DFT results

We ran r2SCAN+rVV10 on the reaction Hf(OtBu)4 → C16H35HfO4* + H* (by C-H scission; Hf(OtBu)4 = tetrakis(tert-butoxo)hafnium) at a full inhibitor layer of acetic acid (bound by AcOH → C2H3O2* + ½ H2; 7.4 per nm²), less one molecule per cell, on bare tungsten(110) (1.48 nm² cell) and found that its atoms-in-molecules (AIM) charge of the reacting W atom at the transition state is 0.35 e, its atoms-in-molecules (AIM) charge of the reacting C atom at the transition state is -0.23 e and its atoms-in-molecules (AIM) charge of the reacting H atom at the transition state is -0.26 e.